First-principles data

Calculations on the band of the twist of CH2 bonded to two C (one mode per cell) at the reacting site after the step O-H* + O-Si(nPr)Cl2* → (O)2Si(nPr)Cl* + HCl (earlier: Si(nPr)Cl3 binds at O-H and loses Cl as HCl) on SiO2 (amorphous, surface OH: 4.1 nm⁻²) (supercell cross-section 1.5 nm²) with DFT-PBEsol (remark: not checked against measurements; one small patch, and a learned potential made the glass; the product may have lower forms) yield an infrared intensity (per cell, field normal to the surface) of 0.1 km/mol.
With rev-vdW-DF2, we obtain for the band of the scissor of NH2 bonded to Hf (mixed with the scissor of NH2 bonded to Hf and Si; 3 modes per cell) at the reacting site before the step N-H* + N-Hf(NH2)3* → (N)2Hf(NH2)2* + NH3 (earlier: HfCl4 binds at N-H and loses Cl as HCl, then NH3 replaces the grafted group's Cl with NH2, releasing HCl (three times)) on (0001) face of beta-Si3N4 carrying 6.0 NH2 sites and 6.0 NH sites per nm² (supercell cross-section 1.5 nm²) (remark: not checked against measurements) an infrared intensity (per cell, field normal to the surface) of 23 km/mol.
Calculations on the band of the Si-H stretch of SiH bonded to three Si (3 modes per cell) at the reacting site before the step Si-H* + Hf(NEt2)4 → Si-Hf(NEt2)3* + HNEt2 on Si(100)-(2×1)-H phase with all dimers doubly occupied as H–Si–Si–H (supercell cross-section 1.2 nm²) with rev-vdW-DF2 (remark: not checked against measurements) yield an infrared intensity (per cell, field normal to the surface) of 52 km/mol.
With DFT-PBEsol, we obtain for the band of the antisymmetric Hf-O stretch of O bonded to two Hf (mixed with the bend of OH bonded to two Hf; one mode per cell) at the reacting site after the step O-H* + HfCl4 → O-HfCl3* + HCl on amorphous HfO2 with 6.7 OH per nm² (1.2 nm² cell) (remark: not checked against measurements; one small patch, and a learned potential made the glass; the product may have lower forms) an infrared intensity (per cell, field normal to the surface) of 37 km/mol.
Calculations on the band of the antisymmetric C-H stretch of CH3 bonded to C (4 modes per cell) at the reacting site before the step O-SiH2(NEt2)* + H2O → O-SiH2(OH)* + HNEt2 (earlier: SiH2(NEt2)2 binds at O-H and loses NEt2 as HNEt2) on InGaZnO4 (amorphous, surface OH: 6.9 nm⁻²) (supercell cross-section 1.2 nm²) with DFT-PBEsol (remark: not checked against measurements; one small patch, and a learned potential made the glass; rough, from few k-points) yield an infrared intensity (per cell, summed over both in-plane directions) of 45 km/mol.
With DFT-PBEsol, we obtain for the band of the bend of OH bonded to Si (mixed with the Si-O stretch of OH bonded to Si; motion of the slab's own bonds; one mode per cell) at the reacting site before the step O-H* + Hf(NMe2)4 → O-Hf(NMe2)3* + HNMe2 on Si0.5Ge0.5(100) in which the dimer Si carries OH and the dimer Ge carries H, alternating sides along the row (supercell cross-section 1.2 nm²) (remark: not checked against measurements; one random arrangement of the alloy) an infrared intensity (per cell, field normal to the surface) of 1.3 km/mol.
With r2SCAN+rVV10, we obtain for the band of the bend of OH bonded to two Al (the higher in wavenumber of 2 such; one mode per cell) at the reacting site after the step O-H* + Ru(EtCp)2 → O-Ru(EtCp)* + EtCpH on α-Al2O3(0001) (hydroxylated, bridging OH: 15.3 nm⁻²) (supercell cross-section 1.4 nm²) (remark: not checked against measurements; the product may have lower forms; less sure, as it couples to atoms that were held) an infrared intensity (per cell, field normal to the surface) of 11 km/mol.
With r2SCAN+rVV10, we obtain for the band of the antisymmetric Mo-O stretch of O bonded to Mo and Rh (one mode per cell) at the reacting site before the step MoO2Cl* → MoO2* + Cl* (earlier: MoO2Cl2 dissociates at its bond to Cl) on pristine Rh(111) slab (supercell cross-section 1.0 nm²) (remark: not checked against measurements) an infrared intensity (per cell, field normal to the surface) of 0.0 km/mol.